{"compound": "β-manganese(II) pyrovanadate", "space_group": "C2/m, monoclinic", "method": "PBEsol+DMFT", "maximum long-time d-shell magnetic moment in the paramagnetic phase [μB]": 4.771, "largest equal-time local magnetic moment of any d shell [μB]": 4.795}
{"compound": "Zr4Ir3PtGa2Al2", "space_group": "Imm2", "method": "PBEsol", "atomic volume [Å³/atom]": 17.0}
{"compound": "Ge1 Sn1 Sr1", "space_group": "P3m1, trigonal", "system": "Bi at the Sn position, on 1 of 9 sublattice sites", "method": "rev-vdW-DF2", "remark": "doubtful", "substitution energy [eV]": 0.41}
{"compound": "Cr1 Hf1 N3 Nb1", "space_group": "C2/m, monoclinic", "method": "HSE06", "remark": "not the ground state; doubtful", "formation energy per atom [eV/atom]": -1.17}
{"compound": "Co1 Te1 Y3", "space_group": "P2_1/m, monoclinic", "system": "(110) surface, 3.5-Å-thick slab", "method": "vdW-DF2", "E_vac − E_F [eV]": 3.20}
{"compound": "CrMoFe", "space_group": "Cmmm", "method": "r2SCAN", "remark": "doubtful: the cell and its end members may not have kept one structure", "energy of mixing ΔE_mix (reference states: Cr2Fe and Mo2Fe, both in space group Fmmm) [meV atom⁻¹]": -108.1}
{"compound": "HfZr3Co4Zn2", "space_group": "C2", "method": "r2SCAN", "formation energy per atom [eV/atom]": -0.28}
{"compound": "Ni2Fe2Co2Pd", "space_group": "Pm", "method": "PBEsol", "average bond length from Co to its 12 closest atoms [angstrom]": 2.526, "average bond length from Pd to its 12 closest atoms [angstrom]": 2.548}
{"compound": "In1 Sn1", "space_group": "I4_1/amd, tetragonal", "system": "(110) surface, 3.4-Å-thick slab", "method": "PBEsol", "E_vac − E_F [eV]": 4.08}
{"compound": "As1 Ge1 Ru2 Sr1", "space_group": "I4mm, tetragonal", "system": "(100) surface, 6.3-Å-thick slab", "method": "r2SCAN+rVV10", "E_vac − E_F [eV]": 4.05}
{"compound": "Cs2 Ir1 O6 Pd1", "space_group": "P-3m1, trigonal", "system": "neutral H in an interstitial position, 30 atoms/cell", "method": "mTASK", "remark": "not the ground state", "M_tot per cell [μB]": 8.003, "largest atomic spin magnetic moment [μB]": 1.546}
{"compound": "Au8 Cu1", "space_group": "I4/mmm, tetragonal", "system": "(001) surface, 3.9-Å-thick slab", "method": "HSE06", "E_vac − E_F [eV]": 5.04}